Calculated properties

According to r2SCAN+rVV10, a Fe atom occupying a Ru lattice site (Fe_Ru) in Ti₃MoRu₂ (P4/mmm, no. 123) (1/8 substitution) has a ΔE_sub of 1.42 eV.
At the AM05 level, a neutral Ag vacancy defect (Vac_Ag) in AgNiPtO₄ (Imma, no. 74) (28-site supercell, all Δμ = 0 relative to the elemental phases) (remark: doubtful: it includes the strain energy of another functional's geometry) shows a defect formation enthalpy ΔHf of 0.38 eV.
According to HISS+SOC, a (1 0 0)-oriented La₄RuIr surface (Cmmm, no. 65) (9.4 Å thick layer) has a density of states within about 0.2 eV of the Fermi energy of 0.520 states/eV per atom.
According to r2SCAN, MgCu₂SiS₂Te₂ (Fmm2, no. 42) has a K0 of 62 GPa.
According to PBEsol, CoPd₇Pt (Imm2, no. 44) has an atomic volume of 14.2 Å^3/atom.
According to LDA, a (1 0 0)-oriented Cs₂MoOCl₅ surface (I4mm, no. 107) (7.2 Å thick layer) has a calculated VBM–CBM gap of 0.57 eV.
At the LDA level, a neutral Mo-on-Hf antisite defect (Mo_Hf) in HfMoN₂ (P6̄m2, no. 187) (calculated in a cell of 32 atoms) shows a density of states within about 0.4 eV of the Fermi energy of 0.484 states/eV per atom.
At the WC level, a (1 0 0)-oriented Ga₅P₃As₂ surface (C2, no. 5) (17.5 Å thick layer) shows a CBM depth below vacuum of 3.71 eV.
According to PET-OMat-S (machine-learned potential), Ir₄Sb₃AsS₄ (R3, no. 146) has a speed of sound (shear waves, polycrystal) of 2.987 km/s and a θD^el of 373.3 K.
At the HSE06 level, Au substituting for Zn in ZnHgSSe (Cm) (under -3% of biaxial strain in the (10-10) plane (on the ordered crystal's own axes), 12.5% Au) shows a calculated widest gap in the density of states around EF of 0.835 eV and a calculated gap between the highest occupied and lowest unoccupied levels of 0.000 eV.
At the r2SCAN+D3(BJ)-ATM level, a neutral Cl vacancy in NaSnF2Cl (P21/m) (30-atom cell, from the pure elements) shows a defect formation enthalpy ΔHf of 3.65 eV.
According to PBEsol, the (110) surface of NbW2Mo (Fm-3m) (9.0 Å film) (remark: doubtful) has a density of states within about 0.2 eV of the Fermi energy of 0.700 states/eV per atom.
At the r2SCAN level, a (1 0 0)-oriented Ag₂CuSbTe₄ surface (I4̄2m, no. 121) (6.2 Å thick layer) shows a density of states within about 0.2 eV of the Fermi energy of 0.519 states/eV per atom.
At the r2SCAN level, BaNiSn₂ (R3̄m, no. 166) shows an a-axis length of 4.388 Å, a unit-cell edge length c of 19.54 Å, a mass density of 6.629 g/cm³, a mean NN distance of 2.877 Å and a shortest nearest-neighbor distance of 2.670 Å.
At the HSE06 level, SrCaAg₂O₄ (P1̄, no. 2) shows an electron effective mass m* of 0.47 m_0.
According to HSE06, Y8ZnP3Te4 (R-3m) has a density of states within about 0.4 eV of the Fermi energy of 0.330 states/eV per atom.
At the PET-OMat-S (machine-learned potential) level, a neutral Mn vacancy defect (Vac_Mn) in MnCoB₂ (Pmc2₁, no. 26) (32-site supercell, all Δμ = 0 relative to the elemental phases) shows a defect formation enthalpy ΔHf of 1.86 eV.
At the mBEEF level, a neutral Rb vacancy defect (Vac_Rb) in Cs₃RbCu₂P₂ (Pm, no. 6) (32-site supercell, all Δμ = 0 relative to the elemental phases) (remark: doubtful: it includes the strain energy of another functional's geometry) shows a defect formation enthalpy ΔHf of 0.60 eV.
According to HSE12s, NaRhS₂ (P3̄m1, no. 164) has a K0 of 78 GPa.
According to r2SCAN, the (001) surface of VFePt2 (Pmmn) (9.4 Å film) (remark: doubtful) has a vacuum work function of 5.01 eV.
According to PET-MAD-S 1.6 (machine-learned potential), Ge₂Si₅C (I4̄, no. 82) has a GH of 69.13 GPa, an E_VRH of 169.3 GPa, an elastic constant C11 of 170.0 GPa, an elastic constant C12 of 65.64 GPa, an elastic constant C13 of 70.29 GPa and an elastic constant C33 of 168.8 GPa.
According to HSE06, an As atom occupying a Si lattice site (As_Si) (next to 3 Mo, 5 Si and 2 W) in W₃MoGe₂Si₆ (C2/m, no. 12) (1/18 substitution) has a density of states within about 0.4 eV of the Fermi energy of 0.121 states/eV per atom.
According to r2SCAN, the (0001) surface of Fr3As (P63/mmc) (17.0 Å film) has a calculated VBM–CBM gap of 0.00 eV.
At the HSE06 level, a bismuth-for-aluminum substitution (site 1 of 2) in D022 Al3V (1 in every 27 substituted) shows a ΔE_sub of 3.48 eV.
At the MACE-MPA-0 (machine-learned potential) level, a neutral Y-on-La antisite in La2YPt2 (P4/mbm) (30-atom cell, from the pure elements) shows a defect formation enthalpy ΔHf of -0.06 eV.
At the r2SCAN+rVV10 level, the (010) surface of ScBi3O6 (P21/c) (12.3 Å film) shows an ionization potential of 5.69 eV.
According to r2SCAN, a (1 1 0)-oriented Mg₂SSe surface (I4̄2d, no. 122) (10.2 Å thick layer) has a calculated VBM–CBM gap of 3.52 eV.
According to HSE06, a (1 0 0)-oriented Ga₅N₂P₂As surface (Imm2, no. 44) (7.3 Å thick layer) has a calculated VBM–CBM gap of 1.13 eV.
According to vdW-DF-cx, a sheet of HfTiV2Se8 (C2/m) (1 layer) has a magnetic moment of 0.19 Bohr magnetons per atom.
At the r2SCAN+rVV10 level, BaSrRu₂Te₂O₁₂ (C2, no. 5) shows a magnetic moment of 0.22 Bohr magnetons per atom.
At the r2SCAN level, Na substituting for Sr in Ba2SrTaO6 (P21/c) (1 in 4) shows a density of states within about 0.4 eV of the Fermi energy of 0.987 states/eV per atom.
At the TM level, MgLu₂B₆ (P6/mmm, no. 191) shows an atomic volume of 10.5 Å^3/atom.